[r²SCAN+U] K2Mn7Fe4O20(OH)2 (space group Cm, monoclinic): net magnetic moment = 0.30 μB per atom